Relaxed structures from a DFT study of Y on Ga's site at the threading mixed (a+c) dislocation in GaN (P63mc)

They can include metastable forms and reference structures, such as a clean host or a free molecule. Learned potentials proposed many of the starting structures, and made any amorphous part.

The defect in the dipole's cell (Ga335N336Y, charge -2), relaxed in r2SCAN:
672
Lattice="19.2073 -19.3712 2.4399 18.9034 19.3712 -3.2153 0 0 10.3674" pbc="T T T"
N 21.72 9.211 -1.761
N 17.004 11.947 -1.844
N 23.355 11.99 -1.769
N 20.196 11.979 -1.729
N 15.742 14.723 -1.692
Ga 13.67 10.195 -1.599
N 18.823 14.773 -1.59
N 21.974 14.76 -1.598
Ga 28.046 7.441 -1.487
Ga 26.456 10.156 -1.353
N 20.672 17.543 -1.379
N 17.495 17.583 -1.35
Ga 16.908 10.101 -1.265
Ga 15.407 12.912 -1.266
Ga 24.918 7.418 -1.189
Ga 23.306 10.154 -1.161
Ga 24.95 12.911 -1.162
Ga 26.625 4.707 -1.118
Ga 18.553 7.347 -1.138
Ga 21.762 7.386 -1.077
Ga 20.122 10.132 -1.131
Ga 18.595 12.904 -1.093
Ga 21.791 12.906 -1.059
Ga 20.336 4.613 -0.916
Ga 23.513 4.643 -0.939
Ga 17.224 15.689 -0.894
Ga 20.413 15.676 -0.884
Ga 28.59 2.069 -0.796
Ga 25.456 1.904 -0.709
Ga 19.114 18.458 -0.654
Ga 32.204 1.294 -0.578
Ga 19.135 1.829 -0.634
Ga 22.297 1.865 -0.646
Ga 30.358 -0.547 -0.49
Ga 35.412 1.066 -0.543
Ga 24.208 -0.893 -0.359
Ga 27.359 -0.825 -0.386
N 7.087 4.634 -0.282
N 32.57 4.791 -0.33
Ga 12.854 0.542 -0.127
Ga 34.178 3.805 -0.071
N 10.36 4.572 -0.121
N 8.857 7.379 -0.089
Ga 29.38 -3.598 0.031
Ga 9.893 0.842 0.037
N 10.513 10.18 0.032
Ga 3.594 0.924 0.081
Ga 6.751 0.913 0.055
N 12.121 7.316 0.194
Ga 16.781 -3.795 0.316
Ga 5.454 3.695 0.273
Ga 8.663 3.665 0.331
N 29.573 4.781 0.299
N 13.727 4.407 0.4
Ga 7.209 6.464 0.441
N 13.726 10.173 0.379
Ga 31.181 -6.304 0.516
N 27.988 7.462 0.452
Ga 11.934 3.58 0.554
Ga 10.431 6.416 0.62
N 15.331 7.286 0.58
N 26.412 10.178 0.592
N 12.205 -4.775 0.738
N 16.925 10.125 0.702
N 15.39 12.975 0.705
Ga 15.393 -6.586 0.842
Y 32.926 -3.618 0.849
Ga 31.207 4.037 0.765
N 26.6 4.685 0.824
N 18.569 7.332 0.825
N 24.897 7.415 0.757
Ga 12.081 9.212 0.822
N 20.123 10.136 0.827
N 23.286 10.165 0.79
N 24.906 12.944 0.787
N 10.646 -7.441 0.902
N 17.125 4.508 0.92
Ga 29.614 6.587 0.91
N 21.764 7.375 0.877
N 18.587 12.922 0.868
N 21.764 12.929 0.895
N 20.361 4.583 1.044
N 23.523 4.622 1.013
Ga 13.676 6.298 1.004
Ga 13.703 12.058 1.02
Ga 13.842 -9.271 1.091
N 33.567 -1.458 1.134
Ga 28.022 9.264 1.08
N 17.164 15.739 1.064
N 20.359 15.713 1.069
Ga 13.844 -4.059 1.195
N 25.483 1.875 1.249
N 28.637 2 1.158
Ga 15.274 9.187 1.176
N 7.56 -7.393 1.256
Ga 12.277 -6.586 1.35
N 9.239 -4.671 1.284
N 16.005 1.643 1.344
N 19.159 1.785 1.325
N 22.322 1.836 1.311
Ga 26.507 6.525 1.328
N 19.07 18.506 1.299
N 30.34 -0.545 1.442
N 35.4 1.087 1.413
N 32.21 1.424 1.358
Ga 28.204 3.828 1.421
Ga 16.95 6.408 1.398
Ga 18.509 9.206 1.415
Ga 24.882 9.245 1.358
Ga 16.933 11.998 1.387
Ga 10.694 -9.245 1.519
N 6.187 -4.613 1.52
Ga 23.373 6.478 1.526
Ga 21.718 9.226 1.469
Ga 20.161 11.982 1.497
Ga 23.347 11.99 1.464
Ga 15.423 14.858 1.517
N 11.21 -1.989 1.571
N 21.064 -0.96 1.641
N 24.222 -0.922 1.595
N 27.36 -0.847 1.562
Ga 15.594 3.52 1.574
Ga 20.189 6.454 1.551
Ga 21.924 14.749 1.631
Ga 18.725 14.753 1.624
N 8.076 -1.853 1.7
N 14.76 -1.365 1.702
N 17.891 -1.052 1.714
Ga 18.805 3.658 1.736
Ga 25.139 3.729 1.679
Ga 9.17 -6.509 1.799
N 4.925 -1.832 1.789
N 12.834 0.568 1.802
Ga 21.995 3.699 1.762
Ga 20.622 17.519 1.845
Ga 10.838 -3.825 1.863
N 22.991 -3.709 1.905
N 26.175 -3.673 1.905
Ga 35.19 -0.808 1.874
N 34.149 3.896 1.863
Ga 17.448 17.547 1.867
N 19.849 -3.745 2.004
N 29.414 -3.546 1.971
Ga 32.158 -0.533 1.982
N 3.615 0.945 2.037
N 6.773 0.938 2.009
N 9.907 0.879 1.988
Ga 23.961 0.948 2.022
Ga 27.144 1.023 1.967
Ga 30.332 1.426 2.033
N 23.083 -14.723 2.136
N 24.792 -6.466 2.118
Ga 17.663 0.837 2.094
Ga 20.798 0.914 2.062
N 19.926 -14.699 2.218
N 24.826 -11.976 2.24
N 23.259 -9.229 2.239
N 21.604 -6.487 2.166
N 28.033 -6.417 2.223
Ga 7.784 -3.71 2.155
Ga 14.655 0.582 2.245
Ga 33.854 2.039 2.175
N 5.474 3.714 2.231
N 21.634 -11.975 2.274
N 26.473 -9.212 2.274
N 16.758 -3.879 2.252
Ga 4.662 -3.691 2.286
Ga 25.87 -1.797 2.32
Ga 29.044 -1.694 2.276
N 8.692 3.694 2.293
N 16.797 -14.639 2.424
N 20.086 -9.244 2.358
N 18.462 -6.535 2.369
Ga 19.543 -1.879 2.424
Ga 22.702 -1.839 2.351
Ga 12.881 -1.396 2.409
Ga 9.716 -1.003 2.396
N 7.22 6.469 2.4
N 18.478 -11.96 2.452
N 31.359 -6.322 2.523
Ga 16.387 -2.032 2.529
Ga 3.373 -0.921 2.526
Ga 6.54 -0.93 2.472
N 11.966 3.595 2.51
Ga 19.645 -18.432 2.575
N 16.932 -9.252 2.632
Ga 24.631 -4.589 2.61
N 31.072 3.797 2.588
N 10.464 6.422 2.587
Ga 21.492 -15.676 2.75
Ga 21.467 -4.622 2.664
Ga 27.891 -4.502 2.669
Ga 11.568 1.703 2.714
Ga 5.225 1.848 2.73
Ga 8.395 1.817 2.732
N 15.335 -11.93 2.783
Ga 23.224 -7.373 2.813
Ga 26.43 -7.332 2.837
N 15.334 -6.557 2.781
Ga 2.063 1.85 2.769
N 29.543 6.544 2.849
N 12.118 9.185 2.796
Ga 18.365 -15.641 2.881
Ga 23.225 -12.907 2.855
Ga 21.693 -10.15 2.933
Ga 24.868 -10.129 2.886
Ga 20.079 -7.408 2.942
Ga 18.375 -4.681 2.851
Ga 7.101 4.605 2.941
Ga 32.678 4.702 2.919
Ga 20.07 -12.906 2.96
Ga 28.078 -10.12 2.992
N 13.784 -9.238 3.031
Ga 29.681 -7.27 3.036
N 13.724 -3.776 3.013
N 13.741 6.297 2.982
N 27.971 9.241 3.021
N 13.714 12.077 2.993
Ga 18.55 -10.158 3.13
Ga 10.365 4.533 3.093
Ga 8.838 7.358 3.128
N 15.309 9.18 3.149
Ga 16.942 -12.874 3.209
N 12.203 -11.894 3.229
Ga 16.963 -7.438 3.242
Ga 10.455 10.148 3.243
N 12.213 -6.527 3.289
Ga 15.313 -4.72 3.334
Ga 31.42 -4.512 3.347
N 33.123 -3.504 3.295
N 26.449 6.484 3.272
N 24.856 9.229 3.304
N 28.102 3.74 3.359
N 16.98 6.385 3.365
Ga 12.082 7.305 3.404
N 18.528 9.202 3.375
N 21.716 9.215 3.423
N 16.962 12.016 3.351
N 23.35 11.992 3.415
Ga 15.411 -10.141 3.469
N 10.637 -9.209 3.46
N 15.541 3.523 3.515
Ga 29.701 4.746 3.547
N 20.181 6.43 3.508
N 23.339 6.447 3.477
N 20.183 11.988 3.456
N 15.501 14.928 3.536
Ga 13.83 -12.804 3.632
N 25.069 3.679 3.626
Ga 13.765 4.428 3.636
Ga 13.673 10.196 3.598
N 18.78 14.779 3.579
N 21.957 14.763 3.583
Ga 13.838 -7.446 3.686
N 9.109 -6.465 3.742
N 18.765 3.626 3.695
N 21.944 3.658 3.716
Ga 28.043 7.444 3.696
N 10.741 -3.74 3.798
N 35.111 -0.814 3.821
Ga 15.296 7.309 3.791
Ga 26.454 10.158 3.831
N 20.664 17.546 3.8
N 17.502 17.603 3.821
Ga 12.265 -10.111 3.893
N 32.113 -0.582 3.915
N 27.074 0.97 3.927
Ga 16.89 10.141 3.914
Ga 15.342 13.026 3.897
Ga 12.353 -4.729 3.984
N 17.613 0.794 4.044
N 20.74 0.865 4.016
N 23.892 0.899 3.978
N 30.281 1.322 3.971
Ga 18.547 7.36 4.044
Ga 24.916 7.419 3.995
Ga 23.304 10.156 4.022
Ga 24.947 12.913 4.022
Ga 10.71 -7.421 4.147
N 7.715 -3.66 4.1
N 33.841 2.099 4.122
Ga 17.082 4.566 4.133
Ga 26.623 4.707 4.066
Ga 21.759 7.389 4.106
Ga 20.117 10.139 4.052
Ga 18.584 12.915 4.098
Ga 21.785 12.909 4.125
N 4.604 -3.651 4.236
N 28.95 -1.773 4.243
N 14.617 0.552 4.178
Ga 23.512 4.644 4.245
N 22.636 -1.888 4.305
N 25.795 -1.847 4.275
N 12.826 -1.324 4.344
Ga 20.334 4.617 4.267
Ga 17.196 15.721 4.253
Ga 20.395 15.679 4.292
N 19.485 -1.934 4.378
Ga 33.445 -1.822 4.378
N 9.657 -0.951 4.355
N 6.482 -0.884 4.427
Ga 28.591 2.067 4.39
N 19.656 -18.408 4.531
Ga 7.582 -7.393 4.497
Ga 9.264 -4.695 4.529
N 16.38 -2.112 4.479
N 3.323 -0.878 4.479
Ga 19.134 1.83 4.55
Ga 22.294 1.867 4.537
Ga 25.454 1.904 4.475
Ga 19.117 18.463 4.536
N 21.395 -4.668 4.613
N 24.55 -4.635 4.563
N 27.736 -4.583 4.624
Ga 35.339 0.977 4.612
Ga 32.204 1.248 4.618
Ga 15.983 1.724 4.565
N 21.504 -15.657 4.703
Ga 30.319 -0.566 4.698
N 11.505 1.785 4.672
N 2.014 1.892 4.722
N 5.182 1.888 4.684
N 8.356 1.863 4.688
N 18.361 -15.615 4.829
N 23.226 -12.897 4.808
N 24.856 -10.139 4.842
N 23.183 -7.399 4.766
N 26.395 -7.373 4.796
N 18.288 -4.741 4.795
Ga 6.169 -4.626 4.756
Ga 11.155 -2.073 4.806
Ga 24.199 -0.891 4.824
Ga 27.343 -0.83 4.794
N 20.057 -12.893 4.909
N 21.668 -10.154 4.883
N 20.023 -7.432 4.889
Ga 8.04 -1.884 4.927
Ga 14.731 -1.28 4.94
Ga 17.872 -0.989 4.936
Ga 21.042 -0.922 4.868
N 7.081 4.627 4.902
N 32.577 4.789 4.856
N 28.072 -10.159 4.953
N 29.636 -7.398 4.993
N 30.83 -4.65 5.044
Ga 4.886 -1.853 5.017
N 16.912 -12.849 5.15
N 18.509 -10.158 5.074
Ga 22.961 -3.679 5.133
Ga 26.12 -3.648 5.123
Ga 12.852 0.542 5.057
Ga 34.174 3.78 5.11
N 10.36 4.569 5.063
N 8.848 7.362 5.094
N 16.889 -7.469 5.184
Ga 19.835 -3.706 5.237
Ga 9.891 0.841 5.221
Ga 6.744 0.912 5.238
N 10.486 10.136 5.215
Ga 18.125 -17.477 5.304
Ga 24.772 -6.44 5.343
N 15.19 -4.812 5.271
Ga 29.304 -3.602 5.26
Ga 3.581 0.92 5.265
Ga 23.112 -14.754 5.366
N 15.355 -10.153 5.41
Ga 21.604 -6.462 5.398
Ga 27.992 -6.401 5.427
N 12.121 7.313 5.378
Ga 19.968 -14.744 5.457
Ga 21.661 -11.989 5.509
Ga 24.833 -11.986 5.466
Ga 23.264 -9.22 5.469
Ga 26.456 -9.208 5.494
Ga 16.779 -3.795 5.499
Ga 5.448 3.691 5.457
Ga 8.661 3.663 5.514
N 29.565 4.787 5.483
N 13.767 -12.826 5.571
Ga 20.113 -9.237 5.595
N 13.762 -7.48 5.625
Ga 18.484 -6.507 5.61
N 13.728 4.405 5.585
Ga 7.202 6.455 5.626
N 27.987 7.463 5.636
N 13.726 10.186 5.571
Ga 16.867 -14.696 5.666
Ga 18.529 -11.981 5.692
Ga 11.933 3.579 5.737
N 12.202 -10.135 5.833
Ga 31.184 -6.369 5.784
Ga 10.429 6.413 5.803
N 15.331 7.288 5.764
N 26.413 10.177 5.775
Ga 16.982 -9.263 5.874
N 12.204 -4.774 5.922
Ga 31.202 4.053 5.939
N 24.897 7.413 5.941
N 16.926 10.126 5.878
N 15.407 13.012 5.868
Ga 15.404 -11.965 6.024
Ga 15.392 -6.585 6.026
N 26.599 4.683 6.008
N 18.568 7.332 6.007
Ga 12.079 9.213 6.002
N 20.125 10.132 6.01
N 23.288 10.162 5.973
N 24.91 12.942 5.971
N 10.645 -7.44 6.086
N 17.124 4.509 6.104
Ga 29.612 6.591 6.096
N 21.764 7.373 6.06
N 18.601 12.924 6.06
N 21.773 12.926 6.079
N 20.36 4.583 6.227
N 23.523 4.621 6.196
Ga 13.676 6.298 6.187
Ga 13.679 12.105 6.189
N 20.422 15.719 6.246
N 17.347 15.778 6.204
Ga 13.842 -9.27 6.275
N 28.64 1.997 6.343
Ga 28.023 9.264 6.264
N 7.558 -7.391 6.439
Ga 13.843 -4.058 6.379
N 33.537 -1.658 6.361
N 25.483 1.873 6.433
Ga 15.271 9.193 6.358
Ga 12.272 -11.934 6.472
Ga 12.276 -6.586 6.533
N 9.236 -4.67 6.468
N 16.004 1.643 6.528
N 19.159 1.785 6.509
N 22.321 1.836 6.494
Ga 26.507 6.523 6.512
Ga 24.884 9.243 6.541
N 19.124 18.522 6.489
N 30.312 -0.558 6.629
N 35.374 1.078 6.562
N 32.226 1.363 6.55
Ga 28.204 3.825 6.606
Ga 16.949 6.409 6.582
Ga 18.51 9.204 6.595
Ga 16.937 11.989 6.556
Ga 23.353 11.986 6.648
Ga 10.692 -9.244 6.703
N 6.181 -4.611 6.703
N 27.349 -0.856 6.745
Ga 20.189 6.453 6.733
Ga 23.373 6.476 6.709
Ga 21.721 9.223 6.653
Ga 20.171 11.974 6.682
Ga 15.74 14.829 6.747
N 11.208 -1.988 6.755
N 21.06 -0.96 6.825
N 24.215 -0.923 6.779
Ga 15.593 3.52 6.756
Ga 21.961 14.744 6.816
Ga 18.822 14.755 6.816
N 8.074 -1.852 6.883
N 14.759 -1.365 6.886
N 17.889 -1.052 6.898
Ga 18.804 3.658 6.92
Ga 21.995 3.699 6.946
Ga 25.138 3.728 6.863
Ga 9.168 -6.508 6.982
Ga 10.837 -3.824 7.047
N 4.921 -1.831 6.971
Ga 35.189 -0.813 7.004
N 12.833 0.569 6.986
N 34.148 3.88 7.045
Ga 20.658 17.521 7.031
N 22.977 -3.71 7.088
N 26.139 -3.679 7.084
Ga 33.168 -3.466 7.084
Ga 32.135 -0.593 7.131
Ga 27.144 1.019 7.149
Ga 17.51 17.567 7.052
N 19.843 -3.745 7.187
N 29.308 -3.577 7.207
N 3.611 0.946 7.219
N 6.771 0.938 7.192
N 9.905 0.88 7.172
Ga 20.797 0.914 7.246
Ga 23.96 0.947 7.207
Ga 30.34 1.41 7.215
N 18.064 -17.444 7.253
N 23.075 -14.729 7.319
N 24.778 -6.471 7.302
Ga 7.781 -3.71 7.337
Ga 17.662 0.837 7.278
N 19.91 -14.715 7.404
N 24.82 -11.984 7.423
N 23.252 -9.234 7.423
N 21.598 -6.489 7.35
N 28.004 -6.439 7.398
N 16.756 -3.879 7.435
Ga 14.654 0.582 7.429
Ga 33.852 2.023 7.366
N 5.474 3.715 7.414
N 21.627 -11.982 7.459
N 20.083 -9.247 7.542
N 26.462 -9.227 7.456
Ga 4.654 -3.691 7.467
Ga 22.696 -1.839 7.535
Ga 25.858 -1.801 7.505
Ga 29.023 -1.695 7.478
N 8.691 3.695 7.476
N 16.789 -14.65 7.608
N 18.474 -11.965 7.636
N 18.46 -6.536 7.553
Ga 19.541 -1.879 7.608
Ga 12.88 -1.395 7.592
Ga 9.715 -1.002 7.579
N 7.222 6.473 7.585
N 31.254 -6.44 7.733
Ga 16.385 -2.032 7.713
Ga 3.371 -0.92 7.708
Ga 6.538 -0.93 7.655
N 11.964 3.596 7.694
Ga 19.62 -18.447 7.759
N 16.932 -9.254 7.816
Ga 21.458 -4.624 7.848
Ga 24.606 -4.594 7.796
N 31.079 3.784 7.758
N 10.463 6.424 7.77
Ga 21.482 -15.684 7.934
Ga 27.802 -4.536 7.864
Ga 11.568 1.704 7.898
Ga 5.224 1.849 7.913
Ga 8.394 1.818 7.916
Ga 23.22 -12.913 8.039
N 15.336 -11.932 7.966
Ga 23.215 -7.379 7.996
Ga 26.41 -7.349 8.014
N 15.333 -6.558 7.964
Ga 18.372 -4.682 8.035
Ga 31.12 -4.434 8.017
Ga 2.061 1.852 7.952
N 29.547 6.539 8.034
N 12.115 9.19 7.976
Ga 18.345 -15.671 8.061
Ga 20.063 -12.917 8.144
Ga 21.688 -10.156 8.117
Ga 24.859 -10.137 8.069
Ga 20.075 -7.411 8.126
Ga 7.101 4.607 8.125
Ga 32.681 4.695 8.099
Ga 28.061 -10.145 8.177
N 13.785 -9.24 8.215
Ga 29.629 -7.334 8.223
N 13.725 -3.777 8.196
N 13.738 6.296 8.165
N 27.973 9.239 8.205
N 13.719 12.084 8.167
Ga 18.547 -10.162 8.314
Ga 10.364 4.534 8.276
Ga 8.841 7.365 8.314
N 15.31 9.174 8.332
Ga 16.939 -12.884 8.392
N 12.205 -11.897 8.413
Ga 16.962 -7.439 8.426
Ga 10.464 10.165 8.435
N 12.214 -6.528 8.472
Ga 15.313 -4.721 8.518
N 28.104 3.742 8.543
N 16.98 6.382 8.549
N 26.451 6.484 8.455
N 24.858 9.227 8.488
N 10.638 -9.21 8.644
Ga 12.081 7.307 8.587
N 18.542 9.18 8.557
Ga 15.412 -10.143 8.653
N 15.54 3.522 8.698
Ga 29.709 4.738 8.729
N 20.186 6.423 8.691
N 23.342 6.445 8.66
Ga 13.833 -12.805 8.816
N 25.071 3.678 8.81
Ga 13.762 4.427 8.819
Ga 13.838 -7.448 8.869
N 9.112 -6.467 8.925
N 35.298 -0.648 8.947
N 18.765 3.624 8.879
N 21.946 3.655 8.9
N 10.744 -3.74 8.981
N 33.609 -3.255 8.995
Ga 15.294 7.305 8.973
Ga 12.266 -10.113 9.077
N 32.153 -0.524 9.059
N 27.076 0.97 9.108
Ga 12.355 -4.731 9.168
N 17.614 0.794 9.228
N 20.742 0.864 9.2
N 23.895 0.897 9.162
N 30.282 1.336 9.153
Ga 10.712 -7.422 9.33
N 7.724 -3.66 9.282
N 33.865 2.119 9.318
Ga 17.081 4.563 9.316
N 4.628 -3.65 9.417
N 28.98 -1.75 9.432
N 14.618 0.551 9.362
N 22.643 -1.889 9.49
N 25.811 -1.847 9.462
N 12.828 -1.324 9.527
N 9.662 -0.951 9.538
N 19.488 -1.934 9.563
Ga 33.695 -1.462 9.569
N 6.492 -0.882 9.61
N 19.651 -18.405 9.715
Ga 7.585 -7.394 9.68
Ga 9.269 -4.696 9.712
N 16.382 -2.112 9.663
N 3.346 -0.873 9.661
Ga 15.983 1.723 9.749
N 21.402 -4.666 9.799
N 24.569 -4.631 9.752
N 27.775 -4.584 9.822
N 21.502 -15.656 9.886
Ga 6.183 -4.628 9.94
N 11.507 1.786 9.856
N 2.034 1.902 9.905
N 5.192 1.892 9.868
N 8.36 1.865 9.872
N 18.355 -15.622 10.007
N 23.226 -12.896 9.992
N 24.857 -10.138 10.026
N 23.185 -7.397 9.95
N 26.396 -7.372 9.978
N 18.291 -4.741 9.979
N 31.032 -4.514 10.027
Ga 11.158 -2.074 9.989
N 20.055 -12.895 10.092
N 21.668 -10.154 10.067
N 28.078 -10.147 10.142
N 20.024 -7.432 10.073
Ga 8.046 -1.885 10.111
Ga 14.733 -1.28 10.124
Ga 17.874 -0.989 10.12
Ga 21.046 -0.923 10.052
N 29.636 -7.362 10.196
Ga 4.901 -1.853 10.201
N 16.911 -12.854 10.333
N 18.509 -10.16 10.258
Ga 22.97 -3.678 10.319
Ga 26.145 -3.644 10.318
N 16.89 -7.469 10.368
Ga 19.838 -3.706 10.422
Ga 18.11 -17.486 10.475
Ga 23.111 -14.753 10.549
Ga 24.773 -6.439 10.528
N 15.192 -4.812 10.455
Ga 19.963 -14.748 10.637
N 15.356 -10.155 10.593
Ga 21.605 -6.462 10.583
Ga 27.977 -6.395 10.626
Ga 21.66 -11.99 10.692
Ga 24.833 -11.984 10.65
Ga 23.264 -9.219 10.654
Ga 26.457 -9.205 10.681
Ga 16.864 -14.702 10.848
N 13.768 -12.831 10.754
Ga 20.113 -9.238 10.779
N 13.762 -7.481 10.809
Ga 18.485 -6.508 10.794
Ga 18.527 -11.984 10.875
N 12.203 -10.137 11.016
Ga 16.982 -9.264 11.058
Ga 15.404 -11.968 11.208
Ga 12.274 -11.936 11.656
N 18.112 -17.395 12.43
